DFT results

HSE06 predicts that monoclinic Ba3Ga2Si4 (001) (#12) (8.8 Å thick) has a density of states within about 0.2 eV of the Fermi level of 0.197 states/eV per atom.
v2-sregTM gives rhombohedral ordered SrMg0.5Zn0.5 (#160) a density of states within about 0.2 eV of the Fermi level of 1.046 states/eV per atom and a mean Fermi velocity of 4.037 10⁵ m/s.
HSE06 gives cubic TiAuCuIn (110) (#216) (9.0 Å thick) a density of states within about 0.2 eV of the Fermi level of 0.414 states/eV per atom.
HSE03 gives hexagonal HfCu2 (11-20) (#191) (10.6 Å thick) a density of states within about 0.2 eV of the Fermi level of 0.602 states/eV per atom.
HSE12s gives hexagonal Sc2SbTe (11-20) (#194) (6.1 Å thick) a density of states within about 0.2 eV of the Fermi level of 0.507 states/eV per atom.
r²SCAN gives a slab model of the (10-10) surface of Mo2GaC (~8 Å thick, outermost Ga replaced by In) a density of states within about 0.2 eV of the Fermi level of 0.696 states/eV per atom.
HSE06 predicts that trigonal Zr2Ni3CuGa2 (11-20) (#156) (4.1 Å thick) has a density of states within about 0.2 eV of the Fermi level of 0.565 states/eV per atom.
r²SCAN predicts that the (111) surface of CrIr3 (Pm-3m) (6.5 Å film) has a density of states within about 0.2 eV of the Fermi level of 1.085 states/eV per atom and a largest spin moment on one atom of 3.182 μB.
HSE06 gives orthorhombic CaYRhGa (010) (#38) (6.0 Å thick) a density of states within about 0.2 eV of the Fermi level of 0.704 states/eV per atom.
r²SCAN gives hexagonal AuAg5 (10-10) (#189) (17.1 Å thick) (remark: doubtful) a density of states within about 0.2 eV of the Fermi level of 0.245 states/eV per atom.
BEEF-vdW predicts that rhombohedral BaIrNiZn (11-20) (#160) (8.5 Å thick) has a density of states within about 0.2 eV of the Fermi level of 0.809 states/eV per atom.
r²SCAN gives tetragonal La3Fe2B2N3 (#139) a density of states within about 0.2 eV of the Fermi level of 0.297 states/eV per atom, a spin polarisation near the Fermi level of -5.32 % and a largest spin moment on one atom of 2.141 μB.
r2SCAN+D3(BJ) gives the (110) surface of RuPt4Pd (P4/mmm) (3.9 Å film) (remark: doubtful) a density of states within about 0.2 eV of the Fermi level of 1.275 states/eV per atom.
r²SCAN gives hexagonal CrPdAs (10-10) (#189) (5.6 Å thick) a density of states within about 0.2 eV of the Fermi level of 0.517 states/eV per atom, a spin polarisation near the Fermi level of 56.22 % and a largest spin moment on one atom of 3.772 μB.
WC gives tetragonal LaRu2Ge2 (100) (#139) (4.3 Å thick) a density of states within about 0.2 eV of the Fermi level of 1.034 states/eV per atom.
GGA-PBEsol predicts that triclinic Au3GeSb (#2) has a density of states within about 0.2 eV of the Fermi level of 0.342 states/eV per atom.
GGA-PBEsol predicts that the (010) surface of Ti2TaNbO8 (Immm) (9.9 Å film) has a density of states within about 0.2 eV of the Fermi level of 0.385 states/eV per atom, a spin polarisation near the Fermi level of 30.42 % and a largest spin moment on one atom of 0.598 μB.
LDA predicts that the (110) surface of FeSi2 (P4/mmm) (11.4 Å film) has a density of states within about 0.2 eV of the Fermi level of 0.382 states/eV per atom.
GGA-PBEsol gives the (100) surface of Mg2In5Bi (Pbam) (10.2 Å film) a density of states within about 0.2 eV of the Fermi level of 0.399 states/eV per atom.
GGA-PBEsol gives orthorhombic Ti2Co3Al (100) (#65) (8.2 Å thick) a density of states within about 0.2 eV of the Fermi level of 0.688 states/eV per atom and a largest spin moment on one atom of 0.000 μB.
r2SCAN+rVV10 predicts that cubic Mg2ScPd (110) (#216) (9.4 Å thick) has a density of states within about 0.2 eV of the Fermi level of 0.763 states/eV per atom.
r²SCAN predicts that tetragonal TiPd2Sn (100) (#139) (4.3 Å thick) has a density of states within about 0.2 eV of the Fermi level of 0.777 states/eV per atom.
LDA gives hexagonal CrIr (11-20) (#187) (4.0 Å thick) (remark: doubtful: the result may owe much to the strain of another method's geometry) a density of states within about 0.2 eV of the Fermi level of 1.593 states/eV per atom, a spin polarisation near the Fermi level of 12.91 % and a largest spin moment on one atom of 3.403 μB.
r²SCAN gives the (100) surface of LaAg3Al (I4mm) (8.6 Å film) (remark: doubtful) a density of states within about 0.2 eV of the Fermi level of 0.551 states/eV per atom.
SOGGA predicts that monoclinic Y6AuSe5 (010) (#12) (18.2 Å thick) has a density of states within about 0.2 eV of the Fermi level of 0.431 states/eV per atom.
PBEsol+SOC predicts that cubic CrMnIrSi (#216) (remark: doubtful) has a density of states within about 0.2 eV of the Fermi level of 0.294 states/eV per atom, a largest spin moment on one atom of 2.795 μB and a largest orbital moment on one atom, in size of 0.050 μB.
r2SCAN+SOC predicts that monoclinic Ti2TaW2Mo4 (100) (#12) (12.7 Å thick) has a density of states within about 0.2 eV of the Fermi level of 0.849 states/eV per atom.
optB88-vdW gives tetragonal Lu2Ni2In (#127) (remark: doubtful) a density of states within about 0.2 eV of the Fermi level of 0.630 states/eV per atom.
HSEsol+SOC predicts that Y2PtSi (P21/m) has a density of states within about 0.2 eV of the Fermi level of 0.215 states/eV per atom.
GGA-PBEsol gives a slab model of the (110) surface of NbMnCoGa (~10 Å thick, outermost Co replaced by Rh) a density of states within about 0.2 eV of the Fermi level of 0.714 states/eV per atom, a spin polarisation near the Fermi level of -30.79 % and a largest spin moment on one atom of 2.320 μB.
r²SCAN gives orthorhombic YPd6Zn5 (010) (#65) (18.5 Å thick) a density of states within about 0.2 eV of the Fermi level of 0.402 states/eV per atom.
HISS+SOC gives cubic MgHfNiZn (110) (#216) (6.7 Å thick) a density of states within about 0.2 eV of the Fermi level of 0.485 states/eV per atom.